First-principles data

| formula | system | method | remark | ΔE_mix vs. isostructural 2D Hf2ZrS6 and 2D Hf2ZrSe6 [meV/atom] |
|---|---|---|---|---|
| Hf2ZrSeS5 | sheet | PBE | doubtful: it includes the strain energy of another functional's geometry | -0.707 |